First-principles data

Within GFN1-xTB (tight binding), SiGe (C2/m) ((100) in-plane biaxial strain of +1.5%) (remark: doubtful: the gap is so narrow that the bands may be inverted) is found to have a mean electron effective mass of 0.32 electron masses.

Within r²SCAN, alpha-quartz SiO2 (P3221) is found to have an energy relative to the P41212 structure of -6.19 meV/atom.

Within WC, MoFeAl₆ (C2/m) is found to have a density of states within about 0.2 eV of the Fermi level of 0.527 states/eV per atom.

Within HSE, CaVAsO₆ (Cm) ((001) plane strained biaxially by +1%, remaining dimensions unchanged) is found to have a calculated band gap of 3.86 eV.

Within HSE06@PBE, Na2ZnO2 (P21/c) is found to have a calculated smallest direct gap of 3.051 eV.

Experiment gives unstrained GaAs (sphalerite, F-43m) a band gap of 1.43 eV (at Γ). gallium arsenide ((001) in-plane biaxial strain of -3%) was studied in GGA-PBEsol, where its calculated band gap equals 0.51 eV.

Sb2Te3 (R-3m) (+3% biaxial strain in the (0001) plane, other dimensions held) was studied in r²SCAN+rVV10, where its lowest optical phonon at the zone centre (negative if imaginary) equals 43.74 cm⁻¹.

SnSiO4 (Cmmm) (-1.5% biaxial strain in the (001) plane) was studied in PET-MAD-S 1.6 (machine-learned potential), where its lowest optical phonon at the zone centre (negative if imaginary) equals 145.2 cm⁻¹.